compound  space group  system  theory  remark  result
Hf2MnRh  P4/mmm, tetragonal  (110) facet, film 6.7 angstroms in thickness  r²SCAN  -  N(E) within ~0.2 eV of E_F 0.807 states/eV per atom; spin polarisation of the electronic states near the Fermi level -39.66 %; largest atomic spin magnetic moment 3.312 Bohr magnetons
MgIn8  I4/mmm, tetragonal  (001) facet, film 7.3 angstroms in thickness  BEEF-vdW  doubtful  N(E) within ~0.2 eV of E_F 0.247 states/eV per atom